{"formula": "rhombohedral RbZr2(PO4)3 (rubidium zirconium phosphate)", "sg": "R-3c, No. 167", "xc": "r2SCAN meta-GGA", "theoretical energy gap [eV]": 5.13}
{"formula": "orthorhombic Na5CoH8", "sg": "Cmmm, No. 65", "xc": "r2SCAN meta-GGA", "compression modulus [GPa]": 24}
{"formula": "BaMgSnSb2", "sg": "Cmc21", "xc": "r2SCAN+rVV10", "ρλ product along the least favorable axis [×10⁻¹⁶ Ω m²]": 297}
{"formula": "tetragonal V4MnRh5", "sg": "P4/mmm, No. 123", "xc": "r2SCAN meta-GGA", "ρλ product along the least favorable axis [×10⁻¹⁶ Ω m²]": 13.0, "current spin polarization [%]": -5}
{"formula": "Mg5Ag4Sn", "sg": "P4/mmm", "xc": "r2SCAN meta-GGA", "elastic stiffness C11 [GPa]": 80.7, "elastic stiffness C12 [GPa]": 55.9, "elastic stiffness C13 [GPa]": 58.1, "elastic stiffness C33 [GPa]": 69.5, "elastic stiffness C44 [GPa]": 27.2, "elastic stiffness C66 [GPa]": 43.0}
{"formula": "hexagonal Ce2RuAl", "sg": "P63cm, No. 185", "xc": "r2SCAN meta-GGA", "mean Bader atomic volume of cerium [Å3]": 22.0, "mean Bader atomic volume of ruthenium [Å3]": 26.3, "mean Bader atomic volume of aluminum [Å3]": 16.8}
{"formula": "triclinic C4H4O2", "sg": "P-1, No. 2", "xc": "r2SCAN+rVV10", "theoretical energy gap [eV]": 4.10}
{"formula": "triclinic C6H7BrClN", "sg": "P-1, No. 2", "xc": "r2SCAN+rVV10", "4p orbital population per Br atom (occupied states)": 5.7, "centroid of the occupied Br 4p PDOS (E_VBM = 0) [eV]": -0.65, "3p orbital population per Cl atom (occupied states)": 5.1, "centroid of the occupied Cl 3p PDOS (E_VBM = 0) [eV]": -3.04}